Simulation summary

* non-crystalline InGaZnO₄ formed by cooling at 270 kelvin per picosecond, Zn atom (bonded to 3 O; to 4 O without the defect; 2.39 Å from the defect) at an O vacancy holding one H (charge +1; as H on metal; the missing O was bonded to 1 In, 1 Ga and 2 Zn; nearest metals Ga at 1.9 Å, Zn at 2.4 Å, Zn at 2.5 Å, In at 2.8 Å and Ga at 3.3 Å): HSE06 on r2SCAN geometries (remark: such values missed their lab check; a learned potential made the glass) C_Q(⁶⁷Zn) 48.7 MHz